compound  symmetry  system  functional  remark  ionization energy [eV]
Sn2GeSe6  P-31m, no. 162  two-dimensional structure, 3L  HSE06@PBE  -  6.22
In5GaSe6  Cm  sheet, 2 layers  PBE+D3  doubtful  5.66
Cd3SSeTe  Cm, no. 8  (010) slab, d_slab = 6.5 Å  HSE06@PBE  -  6.08
CrAgS2  R3m, no. 160  (11-20) slab, d_slab = 6.9 Å  GGA-PBEsol  -  4.81
α-NaS  -  (10-10) slab, d_slab = 4.4 Å  PBE0@PBE  -  4.46
rock-salt LiH  -  (110) slab, d_slab = 11.4 Å  HSE  -  5.01
AlB2P3  Cmc21, no. 36  (110) slab, d_slab = 15.5 Å  r2SCAN+D4  -  5.17
Tl3Br2I  P-6m2, no. 187  (11-20) slab, d_slab = 6.8 Å  HSE03  -  5.56